DFT results

[DFT (r2SCAN)] In2BNP2 [Cm, monoclinic], -1.5% uniaxial strain along [001] (remark: without LO-TO splitting): highest Γ-point phonon frequency = 930 cm^-1
[r2SCAN+rVV10] FeC2N2SeS [Cm, monoclinic] (remark: not the ground state; without LO-TO splitting): highest Γ-point phonon frequency = 2155 cm^-1
[DFT (r2SCAN)] Li2LuO6I [R-3, rhombohedral], at 8 GPa (remark: without LO-TO splitting): highest Γ-point phonon frequency = 801 cm^-1
[DFT (r2SCAN)] SnPb2SSe2 [P-3m1, trigonal] (remark: without LO-TO splitting): highest Γ-point phonon frequency = 204 cm^-1
[PET-MAD-S 1.6 (machine-learned potential)] Sr2GeTe2F2 [P-4m2] (remark: without LO-TO splitting): highest Γ-point phonon frequency = 267 cm^-1
[DFT (r2SCAN)] Ba2Br5 [Ibam, orthorhombic], -0.75% biaxial strain in the (001) plane (remark: without LO-TO splitting): highest Γ-point phonon frequency = 149 cm^-1
[PET-OMat-S (machine-learned potential)] BaCo2Sb2 [I4/mmm] (remark: without LO-TO splitting): highest Γ-point phonon frequency = 226 cm^-1
[DFT-PBEsol] Be2Cd2ZnHgS6 [Cm], +0.75% shear strain between [100] and [010] (remark: without LO-TO splitting): highest Γ-point phonon frequency = 599 cm^-1
[DFT-PBEsol] CuSc4C2S [P-6m2] (remark: without LO-TO splitting): highest Γ-point phonon frequency = 540 cm^-1
[DFT-PBEsol] Zn7S6Se [R3m, rhombohedral] (remark: without LO-TO splitting): highest Γ-point phonon frequency = 337 cm^-1
[DFT-PBEsol] Au2TiF6 [P-31m, trigonal] (remark: without LO-TO splitting): highest Γ-point phonon frequency = 584 cm^-1
[Tersoff (force field)] Ge5Si3 [Cm, monoclinic] (remark: without LO-TO splitting): highest Γ-point phonon frequency = 443 cm^-1
[DFT (r2SCAN)] AgGaGeO4 [I-4, tetragonal] (remark: without LO-TO splitting): highest Γ-point phonon frequency = 847 cm^-1
[hybrid DFT (HSE06)] KTlH2F4 [I422] (remark: without LO-TO splitting): highest Γ-point phonon frequency = 1341 cm^-1
[MACE-MPA-0 (machine-learned potential)] TlBr2I [P63/mmc] (remark: doubtful: it relaxed to a cell whose proportions differ from the given one's by over 8%; without LO-TO splitting): highest Γ-point phonon frequency = 221 cm^-1
[DFT-PBEsol] Sr2In2PAs [P-6m2, hexagonal], on the lattice of Sr2Au2PAs (remark: without LO-TO splitting): highest Γ-point phonon frequency = 288 cm^-1